Calculated properties

When the P_O defect in ordered Mg₀.₅Zn₀.₅O in Pmc2₁ (ordered alloy, substitution at a 2a site surrounded by 2 magnesium and 2 zinc atoms, on average 1.98 Å away) is calculated with r2SCAN (remark: this charge state isn't settled), the distance from the P atom to its nearest neighbour, O (charge +1) is 1.81 Å and the displacement of the P atom from the lattice site (charge +1) is 0.53 Å.